Calculated properties

## Al5PAsSb3 (Imm2), (010) surface, 6.3 Å film
HSE12 results
calculated Eg: 0.6 eV

## intermetallic ScZrIn (I4mm, No. 107)
LDA results
calculated Eg: 0.0 eV

## intermetallic Au2SnBi (Pmmn, No. 59), (100) surface plane, 8.8-Å-thick slab
HISS+SOC results
calculated Eg: 0.0 eV

## Ga5As4Sb (I-4m2), (100) surface, 6.1 Å film
HSE06 results
calculated Eg: 0.5 eV

## cadmium carbodiimide (R-3m, No. 166), (10-10) surface plane, 6.1-Å-thick slab
HSE06 results
calculated Eg: 1.6 eV

## potassium lithium phosphide (K2LiP) (Cmcm, No. 63)
PBEsol results
calculated Eg: 0.6 eV

## ordered MgSe0.5Te0.5 (R3m, No. 160), (11-20) surface plane, 6.6-Å-thick slab
revTPSS results
calculated Eg: 2.6 eV

## zinc molybdenum fluoride (ZnMoF6) (C2/m, No. 12), two-dimensional crystal, layer number N = 1
LDA results
calculated Eg: 0.0 eV

## B2NP (R3m, No. 160), (11-20) surface plane, 5.8-Å-thick slab
r2SCAN results
calculated Eg: 1.1 eV

## In5NP3Sb (Cm, No. 8)
HSE06 results
calculated Eg: 0.0 eV

## La3PSe2 (C2/m, No. 12)
mBEEF results
calculated Eg: 0.0 eV

## Fe4Co8SiGe3 (Pm-3m, No. 221)
PBEsol results
calculated Eg: 0.0 eV

## tin zinc telluride (SnZnTe2) (P63mc, No. 186), two-dimensional crystal, 3 monolayers
r2SCAN results
calculated Eg: 0.0 eV

## cesium magnesium chloride (Cs2MgCl4) (I4/mmm, No. 139)
LAK results
calculated Eg: 5.5 eV

## intermetallic Ti2Pt3Cu3 (R32, No. 155), (10-10) surface plane, 6.1-Å-thick slab
HSE12s results
calculated Eg: 0.0 eV

## ZnCd3Si4As8 (C2, No. 5)
PBE0 results
calculated Eg: 2.1 eV

## intermetallic Sr2AgGa (Amm2, No. 38), (010) surface plane, 6.8-Å-thick slab
PBEsol results
calculated Eg: 0.0 eV

## Ga2Al2NP3 (Cm, No. 8), (010) surface plane, 9.1-Å-thick slab
HSE06 results
calculated Eg: 1.8 eV

## intermetallic V4CrCo (P4/mmm, No. 123), (110) surface plane, 4.1-Å-thick slab
r²SCAN+rVV10 results
calculated Eg: 0.0 eV

## Hf5TiRh8In2 (P2/m)
HSE06 results
calculated Eg: 0.0 eV

## intermetallic Mn4Fe2PtNi3 (P4mm, No. 99)
r2SCAN results
remark: doubtful: it relaxed to a cell whose proportions differ from the given one's by over 8%
calculated Eg: 0.0 eV

## Ca2Mn2CuNiAs4 (I212121, No. 24)
PBEsol results
calculated Eg: 0.0 eV

## intermetallic BaSr2Pd (Cmcm, No. 63), (001) surface plane, 15.5-Å-thick slab
HSE12s results
calculated Eg: 0.0 eV

## intermetallic Ag3Sn (I4/mmm, No. 139), (100) surface plane, 4.2-Å-thick slab
HSE06 results
calculated Eg: 0.0 eV
experiment: bulk Ag3Sn (Pmmn): band gap 0 eV (a metal, no gap)